{"compound": "Co", "space_group": "No. 194", "system": "B at a vacancy trap site, ferromagnetic, vacancies in equilibrium, under 1 bar each of B2H6 and H2, if no compound forms", "method": "r²SCAN on rescaled RPBE geometries", "remark": "not checked against measurements; this functional tends to overestimate metals' moments", "common logarithm of the equilibrium B-to-host atom ratio in solid solution at 100 °C": -4.4}